First-principles data

Within r2SCAN meta-GGA, Bi2AlRuO6 [R-3, #148] (remark: doubtful: it includes the strain energy of another functional's geometry) is found to have an alloy formation enthalpy from the R3c parent compounds BiRuO3 and BiAlO3 of 23.77 meV atom⁻¹.